Simulation summary

r²SCAN+U gives the point defect Vac_P× in orthorhombic MnPO4 (Pnma, No. 62) (P-rich) a formation energy E_f of 11.33 eV.